DFT results

We ran r2SCAN meta-GGA on tetragonal InRu3Y4 [P4/mmm] and found that its per-atom electron population of the occupied Y(4d) states is 2.0, its Y 4d-band center vs. EF (occupied states) is -1.95 eV, its per-atom electron population of the occupied Ru(4d) states is 7.5, its Ru 4d-band center vs. EF (occupied states) is -1.62 eV, its per-atom electron population of the occupied In(5s) states is 1.1 and its In 5s-band center vs. EF (occupied states) is -6.07 eV.

When orthorhombic CoHoGe [Pnma] is calculated with r2SCAN meta-GGA, the per-atom electron population of the occupied Ge(4p) states is 3.2 and the Ge 4p-band center vs. EF (occupied states) is -2.94 eV.

We ran r2SCAN meta-GGA on Ba2Au3Sn4Ge [P-4m2] and found that its per-atom electron population of the occupied Ba(5p) states is 6.0, its Ba 5p-band center vs. EF (occupied states) is -13.90 eV, its per-atom electron population of the occupied Au(5d) states is 9.7, its Au 5d-band center vs. EF (occupied states) is -4.89 eV, its per-atom electron population of the occupied Sn(5s) states is 1.6 and its Sn 5s-band center vs. EF (occupied states) is -7.30 eV.

When Nb3Mo2Mn [Cmmm] is calculated with r2SCAN meta-GGA, the per-atom electron population of the occupied Nb(4d) states is 4.2, the Nb 4d-band center vs. EF (occupied states) is -2.19 eV, the per-atom electron population of the occupied Mo(4d) states is 5.3, the Mo 4d-band center vs. EF (occupied states) is -2.10 eV, the per-atom electron population of the occupied Mn(3d) states is 5.7 and the Mn 3d-band center vs. EF (occupied states) is -2.34 eV.

We ran r2SCAN meta-GGA on rhombohedral Rh4MgCu2S8 [R-3m] and found that its per-atom electron population of the occupied Cu(3d) states is 9.7, its occupied Cu 3d band centre relative to the VBM is -2.30 eV, its per-atom electron population of the occupied Rh(4d) states is 7.8, its occupied Rh 4d band centre relative to the VBM is -2.76 eV, its per-atom electron population of the occupied S(3p) states is 4.6 and its occupied S 3p band centre relative to the VBM is -4.05 eV.

We ran r2SCAN meta-GGA on tetragonal Co5Mn2V [I4/mmm] and found that its per-atom electron population of the occupied V(3d) states is 4.0, its V 3d-band center vs. EF (occupied states) is -2.53 eV, its per-atom electron population of the occupied Mn(3d) states is 5.7, its Mn 3d-band center vs. EF (occupied states) is -2.42 eV, its per-atom electron population of the occupied Co(3d) states is 7.7 and its Co 3d-band center vs. EF (occupied states) is -2.85 eV.

We ran r2SCAN meta-GGA on monoclinic Ti5ZrC3 [C2/m] and found that its per-atom electron population of the occupied Zr(4d) states is 3.1, its Zr 4d-band center vs. EF (occupied states) is -2.19 eV, its per-atom electron population of the occupied Ti(3d) states is 2.8, its Ti 3d-band center vs. EF (occupied states) is -1.75 eV, its per-atom electron population of the occupied C(2p) states is 3.4 and its C 2p-band center vs. EF (occupied states) is -3.25 eV.

We ran r2SCAN meta-GGA on monoclinic Mg7Ce4Ge6 [C2/m] and found that its per-atom electron population of the occupied Ce(5d) states is 2.3, its Ce 5d-band center vs. EF (occupied states) is -2.34 eV, its per-atom electron population of the occupied Ce(4f) states is 1.2, its Ce 4f-band center vs. EF (occupied states) is -0.37 eV, its per-atom electron population of the occupied Ge(4s) states is 1.5 and its Ge 4s-band center vs. EF (occupied states) is -8.59 eV.

We ran r2SCAN meta-GGA on monoclinic Zn3Ir2Mg2 [C2/m] and found that its per-atom electron population of the occupied Ir(5d) states is 8.7, its Ir 5d-band center vs. EF (occupied states) is -2.39 eV, its per-atom electron population of the occupied Zn(3d) states is 10 and its Zn 3d-band center vs. EF (occupied states) is -7.30 eV.

When Cs3Pb2PaTe6 [C2/m] is calculated with r2SCAN+rVV10, the per-atom electron population of the occupied Pa(5f) states is 1.7, the occupied Pa 5f band centre relative to the VBM is -0.69 eV, the per-atom electron population of the occupied Te(5s) states is 1.7, the occupied Te 5s band centre relative to the VBM is -9.99 eV, the per-atom electron population of the occupied Te(5p) states is 4.6 and the occupied Te 5p band centre relative to the VBM is -1.36 eV.

We ran r2SCAN meta-GGA on cubic GaPdIrHf [F-43m] and found that its per-atom electron population of the occupied Ga(4s) states is 1.1, its Ga 4s-band center vs. EF (occupied states) is -7.60 eV, its per-atom electron population of the occupied Ga(4p) states is 2.4 and its Ga 4p-band center vs. EF (occupied states) is -4.09 eV.

When tetragonal In9LaCa2 [P4/mmm] is calculated with r2SCAN meta-GGA, the per-atom electron population of the occupied In(5p) states is 2.0 and the In 5p-band center vs. EF (occupied states) is -2.65 eV.

We ran r2SCAN meta-GGA on tetragonal Ga3Pt4TiCa2 [P-4m2] and found that its per-atom electron population of the occupied Ti(3d) states is 2.8, its Ti 3d-band center vs. EF (occupied states) is -2.31 eV, its per-atom electron population of the occupied Pt(5d) states is 9.0, its Pt 5d-band center vs. EF (occupied states) is -3.86 eV, its per-atom electron population of the occupied Ga(4s) states is 1.4 and its Ga 4s-band center vs. EF (occupied states) is -6.99 eV.

We ran r2SCAN+rVV10 on C14H20N2O10 [P-1] and found that its per-atom electron population of the occupied C(2p) states is 2.5, its occupied C 2p band centre relative to the VBM is -6.54 eV, its per-atom electron population of the occupied H(1s) states is 0.5, its occupied H 1s band centre relative to the VBM is -7.38 eV, its per-atom electron population of the occupied O(2p) states is 4.7 and its occupied O 2p band centre relative to the VBM is -5.52 eV.

When cubic CrW2V [Fm-3m] is calculated with r2SCAN meta-GGA, the per-atom electron population of the occupied V(3d) states is 4.0, the V 3d-band center vs. EF (occupied states) is -1.84 eV, the per-atom electron population of the occupied W(5d) states is 5.0, the W 5d-band center vs. EF (occupied states) is -2.60 eV, the per-atom electron population of the occupied Cr(3d) states is 5.2 and the Cr 3d-band center vs. EF (occupied states) is -2.06 eV.

When SrCa2LaS4 [P2/m] is calculated with r2SCAN meta-GGA, the per-atom electron population of the occupied La(5d) states is 2.1, the per-atom electron population of the occupied La(4f) states is 0.2, the La 4f-band center vs. EF (occupied states) is -3.64 eV, the per-atom electron population of the occupied S(3p) states is 5.2 and the S 3p-band center vs. EF (occupied states) is -4.44 eV.

We ran r2SCAN meta-GGA on tetragonal InScLa2O [P4/mmm] and found that its per-atom electron population of the occupied In(5s) states is 1.2, its In 5s-band center vs. EF (occupied states) is -5.36 eV, its per-atom electron population of the occupied In(5p) states is 2.2, its In 5p-band center vs. EF (occupied states) is -1.46 eV, its per-atom electron population of the occupied O(2p) states is 4.8 and its O 2p-band center vs. EF (occupied states) is -5.71 eV.

We ran r2SCAN+rVV10 on monoclinic C6H3ClN2O4 [P2_1/c] and found that its per-atom electron population of the occupied C(2p) states is 2.7, its occupied C 2p band centre relative to the VBM is -4.76 eV, its per-atom electron population of the occupied H(1s) states is 0.7, its occupied H 1s band centre relative to the VBM is -5.55 eV, its per-atom electron population of the occupied O(2p) states is 4.3 and its occupied O 2p band centre relative to the VBM is -3.40 eV.

We ran r2SCAN+U on BiGaCrO5 [C2/c] and found that its per-atom electron population of the occupied Bi(6s) states is 1.8, its Bi 6s-band center vs. EF (occupied states) is -8.98 eV, its per-atom electron population of the occupied Bi(6p) states is 1.2, its Bi 6p-band center vs. EF (occupied states) is -4.36 eV, its per-atom electron population of the occupied Ga(4s) states is 0.5 and its Ga 4s-band center vs. EF (occupied states) is -6.47 eV.

We ran r2SCAN+U on orthorhombic NpLaF6 [Amm2] and found that its per-atom electron population of the occupied La(5d) states is 0.9, its occupied La 5d band centre relative to the VBM is -6.69 eV, its per-atom electron population of the occupied La(4f) states is 0.2, its occupied La 4f band centre relative to the VBM is -5.86 eV, its per-atom electron population of the occupied Np(6d) states is 0.9 and its occupied Np 6d band centre relative to the VBM is -6.69 eV.

We ran r2SCAN meta-GGA on orthorhombic ZnCu2Ti2 [Cmmm] and found that its per-atom electron population of the occupied Ti(3d) states is 3.1, its Ti 3d-band center vs. EF (occupied states) is -1.57 eV, its per-atom electron population of the occupied Cu(3d) states is 9.7, its Cu 3d-band center vs. EF (occupied states) is -3.56 eV, its per-atom electron population of the occupied Zn(3d) states is 9.9 and its Zn 3d-band center vs. EF (occupied states) is -7.35 eV.

We ran r2SCAN meta-GGA on hexagonal AlCrVC [P-6m2] and found that its per-atom electron population of the occupied V(3d) states is 3.9, its V 3d-band center vs. EF (occupied states) is -2.63 eV, its per-atom electron population of the occupied Cr(3d) states is 5.1, its Cr 3d-band center vs. EF (occupied states) is -2.68 eV, its per-atom electron population of the occupied Al(3p) states is 2.3 and its Al 3p-band center vs. EF (occupied states) is -3.62 eV.

We ran r2SCAN meta-GGA on ZrPd4Sb [Cmmm] and found that its per-atom electron population of the occupied Zr(4d) states is 2.9, its Zr 4d-band center vs. EF (occupied states) is -2.84 eV, its per-atom electron population of the occupied Pd(4d) states is 9.3, its Pd 4d-band center vs. EF (occupied states) is -3.15 eV, its per-atom electron population of the occupied Sb(5s) states is 1.5 and its Sb 5s-band center vs. EF (occupied states) is -10.41 eV.

When Y3Al3Cr2O12 [Ia-3d] is calculated with r2SCAN+U, the per-atom electron population of the occupied Y(4d) states is 1.1, the occupied Y 4d band centre relative to the VBM is -3.77 eV, the per-atom electron population of the occupied Al(3p) states is 0.7, the occupied Al 3p band centre relative to the VBM is -4.31 eV, the per-atom electron population of the occupied Cr(3d) states is 4.1 and the occupied Cr 3d band centre relative to the VBM is -2.06 eV.